Simulation summary

NbZr$_{2}$Hf$_{2}$S$_{10}$ [P3m1, No. 156], under 2 GPa | r²SCAN+D3(BJ) | density of states within about 0.4 eV of the Fermi level: 0.195 states/eV per atom
cobalt distannide [I4/mcm, No. 140], uniaxial strain ∥ [100]: +2% | PBEsol | density of states within about 0.2 eV of the Fermi level: 0.492 states/eV per atom | energy relative to the unstrained cell: 4.197 meV/atom | uniaxial stress, positive in tension: 3.879 GPa
Ni$_{3}$Pt$_{4}$Mn$_{2}$Fe$_{3}$ [P2/m, No. 10] | HSE06 (remark: not the ground state) | net moment: 1.85 μB/atom
Ir3Al3Si [R-3m] | HSE06 | density of states within about 0.2 eV of the Fermi level: 0.356 states/eV per atom | shear modulus (Hill average): 86.06 GPa | Young's modulus (Hill average): 228.2 GPa | elastic constant C11: 358.3 GPa | elastic constant C12: 176.2 GPa | elastic constant C13: 134.8 GPa
bromine [I4/mmm, No. 139] | GW (G0W0 from PBE) (remark: doubtful: the k-mesh, or the interpolation on it, may be too coarse) | density of states within about 0.2 eV of the Fermi level: 0.325 states/eV per atom | mean Fermi velocity: 16.75 10⁵ m/s
HgMgGe$_{2}$P$_{4}$ [I$\bar{4}$, No. 82], uniaxial strain ∥ [001]: +2.4% | HSE06 | lattice constant a: 5.683 Å | lattice constant c: 11.03 Å | density: 4.607 g/cm³ | mean distance to the nearest neighbour: 2.389 Å | shortest distance from P to its first shell of neighbours: 2.337 Å | longest distance from P to its first shell of neighbours: 2.561 Å
SnGeSi$_{4}$N$_{8}$ [I$\bar{4}$, No. 82] | GFN1-xTB (tight binding) | mean electron mass: 1.09 m_e
Zn$_{4}$AuY [F$\bar{4}$3m, No. 216] | PBEsol | density of states within about 0.2 eV of the Fermi level: 0.543 states/eV per atom